DFT (r2SCAN) gives rhombohedral Zr2BS (R-3m, No. 166) a modulus of elasticity in shear of 102 GPa and a tensile modulus of 248 GPa.
r2SCAN+U predicts that corundum-type Co4Nb2O9 has a modulus of elasticity in shear of 54 GPa and a tensile modulus of 148 GPa.
DFT (r2SCAN) gives triclinic Li2CuNi7TiO11 (P1, No. 1) a modulus of elasticity in shear of 74 GPa and a tensile modulus of 195 GPa.
DFT (r2SCAN) gives orthorhombic MnAl6 a modulus of elasticity in shear of 69 GPa and a tensile modulus of 165 GPa.
DFT (r2SCAN) predicts that orthorhombic Hf2Ta2O9 (Amm2, No. 38) has a modulus of elasticity in shear of 54 GPa and a tensile modulus of 150 GPa.
DFT (r2SCAN) predicts that monoclinic Sc6O5N (C2/m, No. 12) has a modulus of elasticity in shear of 126 GPa and a tensile modulus of 309 GPa.
r2SCAN+U gives hexagonal Cu3Ga2VO6 (P63/mcm, No. 193) a modulus of elasticity in shear of 56 GPa and a tensile modulus of 151 GPa.
DFT (r2SCAN) predicts that trigonal Zn4GeO6 (P3, No. 143) has a modulus of elasticity in shear of 35 GPa and a tensile modulus of 93 GPa.
DFT (r2SCAN) gives tetragonal Sc3ZrC2N2 (P4/mmm, No. 123) a modulus of elasticity in shear of 140 GPa and a tensile modulus of 340 GPa.
DFT (r2SCAN) predicts that rhombohedral NaLiYScSeS3 (R3m, No. 160) has a modulus of elasticity in shear of 33 GPa and a tensile modulus of 82 GPa.
r2SCAN+U gives CdV2O6 (C2/m) a modulus of elasticity in shear of 29 GPa and a tensile modulus of 70 GPa.
DFT (r2SCAN) predicts that orthorhombic CaO2 (Immm, No. 71) has a modulus of elasticity in shear of 42 GPa and a tensile modulus of 111 GPa.